H atom transfer from adsorbed CHNH to the Si-terminated (112) surface of tetragonal MoSi2, leaving CNH* by harmonic transition-state theory on rev-vdW-DF2 (remark: this method missed its lab check on barriers) -> log10 of the forward rate constant in s⁻¹ (200 °C) 2.8, log10 of the forward rate constant in s⁻¹ (300 °C) 4.6, log10 of the forward rate constant in s⁻¹ (400 °C) 5.8, log10 of the backward rate constant in s⁻¹ (300 °C, per site at unit coverages) 3.4